Computed values

Compound, Symmetry, Case, Method, Remark, Isotropic part of the ¹¹⁵In hyperfine interaction [MHz], ¹¹⁵In dipolar hyperfine coupling T (A∥ = A_iso + 2T) [MHz]
bixbyite In2O3, -, "oxygen interstitial, charge -1, spin 1/2, about C1 symmetry, nucleus: In with 7 O at 2.15 to 2.33 Å, 2.15 Å from the atom with the most spin", DFT-HSE06, this charge is never the stable one; the isotropic part lacks core polarization, -171, -3.76
diamond cubic Si, -, "zinc-indium pair (Zn_Si–In_Si), charge 0, spin 1/2, about Cs symmetry, nucleus: In with 3 Si at 2.52 to 2.54 Å and 1 Zn at 2.89 Å, part of the defect, 3.94 Å from the atom with the most spin", DD-PBE0 on HSE06 geometries, the cell is far too small for this state; the isotropic part lacks core polarization, -51.9, 17.9
InGaZnO4, P2/m, "interstitial O, Ga and Zn ordered in rows, charge +1, spin 1/2, about Cs symmetry, nucleus: In with 6 O at 2.16 to 2.24 Å, 4.64 Å from the atom with the most spin", PBEsol on HSE06 geometries, the state is in doubt; the isotropic part lacks core polarization, -20.4, -0.01
monoclinic HfO2, P21/c, "In on Hf's site, charge +1, spin 1, about C1 symmetry, nucleus: In with 7 O at 2.08 to 2.50 Å, part of the defect, 2.21 Å from the atom with the most spin", DD-PBE0 on HSE06 geometries, "a lower, rearranged state exists; the isotropic part lacks core polarization", -103, 1.59
zinc-blende InP, F-43m, "vacancy of In next to a vacancy of P, charge -1, spin 1/2, about C3v symmetry, nucleus: In with 3 P at 2.53 to 2.54 Å, with the most spin, mean of 3 alike", DD-PBE0 on HSE06 geometries, this charge is never the stable one; the isotropic part lacks core polarization, 301, 52.3